Calculations on NbPtSi (F-43m, no. 216) with GGA-PBE yield a ΔEf of -0.40 eV/atom.